EAM (force field) predicts that the (1 1 0) surface of Heusler AlPd<sub>2</sub>Ti (19.7 Å thick layer) has a surface energy of 1.31 J/m2.
DFT-PBEsol gives a neutral Sn interstitial in InAuNiSn [P3m1] (36-atom cell, from the pure elements) a formation energy of 0.97 eV.
r2SCAN+rVV10 predicts that a neutral Mo<sub>Se</sub> center (site 7 of 8) in MoWTa<sub>2</sub>Se<sub>8</sub> [#1] (simulation box of 24 atoms) has a mean outward shift of the defect site's first shell of neighbours of -0.125 Å and a largest shift of a host atom of 0.142 Å.
DFT-PBEsol gives the (001) surface of SrPdIn [Pnma] (12.7 Å film) a density of states within about 0.2 eV of the Fermi level of 0.616 states/eV per atom.
DFT-HSE06 gives SnSr<sub>2</sub>Ba<sub>3</sub>S<sub>6</sub> [#5] a volume of 29.9 Å³/atom.
DFT-HSE06 gives a neutral V<sub>Ru</sub> center (site 2 of 2) in RuY<sub>3</sub>O<sub>6</sub> [#148] (simulation box of 40 atoms) (remark: doubtful) a theoretical widest gap near the Fermi level of 1.147 eV, a theoretical gap between filled and empty levels of 0.550 eV, a net spin moment of the cell of 2 μB and a largest spin moment on one atom of 1.146 μB.
WC predicts that W<sub>5</sub>Si<sub>3</sub> [#15] has a density of states within about 0.4 eV of the Fermi level of 0.590 states/eV per atom.
DFT-PBEsol predicts that the (1 0 0) surface of Fe<sub>4</sub>YGe<sub>2</sub> [#136] (3.6 Å thick layer) has a density of states within about 0.2 eV of the Fermi level of 0.720 states/eV per atom, a spin polarisation near the Fermi level of -6.01 % and a largest spin moment on one atom of 2.409 μB.
N12 gives a neutral Hf<sub>i</sub> center in Ga<sub>2</sub>Hf<sub>5</sub>Sb [#69] (simulation box of 32 atoms) a density of states within about 0.4 eV of the Fermi level of 0.863 states/eV per atom.
DFT-PBEsol predicts that the (10-11) surface of Ni3Si4 [R-3m] (9.3 Å film) has a density of states within about 0.2 eV of the Fermi level of 0.433 states/eV per atom.
DFT-PBEsol gives a Ga<sub>Sn</sub> center (next to 1 Ge and 3 Sn) in Sn<sub>5</sub>Ge<sub>2</sub>Si<sub>5</sub> [#6] (substitution level 1/10) a density of states within about 0.4 eV of the Fermi level of 0.135 states/eV per atom.
BEEF-vdW predicts that a Pb<sub>Cu</sub> center (site 1 of 2) in enargite-type Cu<sub>3</sub>SbS<sub>4</sub> (substitution level 1/12) has a density of states within about 0.4 eV of the Fermi level of 0.385 states/eV per atom.